First-principles data

Within r²SCAN, lithium incorporated on the copper sublattice (Li_{Cu}) (12-fold site) in monoclinic Ag5Cu3 (C2/m) (1 in 9) is found to have a near-Fermi-level density of states (DOS, window half-width ≈ 0.4 eV) of 0.258 states/eV per atom. A neutral carbon monovacancy (V_{C}) (site 2 of 3) in triclinic Ti6Cr2C3N5 (P1) (32-atom cell) was studied in LDA, where its near-Fermi-level density of states (DOS, window half-width ≈ 0.4 eV) equals 0.438 states/eV per atom, its spin polarisation in the vicinity of the Fermi level equals 3.39 %, its total magnetic moment per cell equals 6.857 μ_B and its largest local spin magnetic moment μ_spin equals 1.970 μ_B. Within HSE06, hexagonal WTiMo2Te8 (P-6m2) is found to have a near-Fermi-level density of states (DOS, window half-width ≈ 0.4 eV) of 0.115 states/eV per atom. Aluminum incorporated on the titanium sublattice (Al_{Ti}) in δ′-dititanium nitride (I4_1/amd) (1 in 20) was studied in HSE06, where its near-Fermi-level density of states (DOS, window half-width ≈ 0.4 eV) equals 0.304 states/eV per atom.